YbBr3 (R-3): theory against experiment

### Density
| source | value | notes |
|---|---|---|
| r2SCAN+rVV10 | 5.25 g/cm³ | calculated |
| experiment | 5.117 g/cm³ | trigonal |

### Formation energy
| source | value | notes |
|---|---|---|
| r2SCAN+rVV10 | -1.869 eV/atom | calculated |
| experiment | -775 kJ/mol, or -2.01 eV/atom | formation enthalpy, 298 K |